thermal ALD of Rh on Rh(211) from RhCp(CO)2, then NH3 (doses: 10 Pa for 2 s then 100 Pa for 10 s, with 5 s purges) was studied in a mean-field microkinetic model on RPBE//rev-vdW-DF2 (worse than guessing on published processes) (remark: this model missed its lab check; every site acts as a step edge in the model; the precursor already loosens a ligand as it lands; the model has no sink for the precursor's carbon, so any that stays limits growth; no growth of Rh, with solid C favoured; that may be false, as this functional puts deposition too far uphill), where its net growth per cycle (GPC) of Rh at 100 °C equals 0.00 atoms/nm².